Within GGA-PBEsol, the (001) surface of rock-salt PbSe (Fm-3m) (9.3 Å film) is found to have an electron affinity of 3.8 eV. Experiment gives PbSe (Fm-3m) an electron affinity of 4.2 eV.
chalcopyrite copper gallium diselenide(110) surface (7.9 Å thick film) was studied in HSE06+D3(BJ), where its electron affinity equals 3.6 eV. When CuGaSe2 (I-42d) is measured, the electron affinity is 4 eV.
tellurium-I(0001) surface (11.9 Å thick film) was studied in HSEsol, where its electron affinity equals 5.5 eV. Measurements on Te (P3121) find an electron affinity of 4.44 eV (298 K).
The (110) surface of zinc-blende AlAs (F-43m) (8.1 Å film) was studied in HSE, where its electron affinity equals 4.0 eV. Experiment gives AlAs (F-43m) an electron affinity of 3.5 eV (approximate value).
AlBP2(010) surface (Cm, #8) (6.6 Å thick film) was studied in GGA-PBE, where its electron affinity equals 4.2 eV.
Within GGA-PBEsol, zinc-blende gallium bismuthide(110) surface (F-43m, #216) (9.0 Å thick film) is found to have an electron affinity of 4.0 eV.
Cd2SeTe(11-20) surface (P3m1, #156) (8.9 Å thick film) was studied in GGA-PBE, where its electron affinity equals 3.9 eV.
Sc4AlGaN6(010) surface (C2/m, #12) (9.2 Å thick film) was studied in vdW-DF-cx, where its electron affinity equals 2.1 eV.